DFT results

Task: estimate the r2SCAN on HSE06 geometries result for a Sn substitutional on La (Sn<sub>La</sub>) in hexagonal La<sub>2</sub>O<sub>3</sub> (space group P-3m1) (charge -2, spin 1/2, about C1 symmetry, nucleus: Sn with 3 O at 2.27 to 2.31 Å, part of the defect and with the most spin) (remark: this charge is never the stable one; the isotropic part lacks core polarization).
Answer: isotropic ¹¹⁹Sn hyperfine coupling constant A<sub>iso</sub> 1349 MHz and ¹¹⁹Sn dipolar hyperfine coupling T (A∥ = a<sub>iso</sub> + 2T) -398 MHz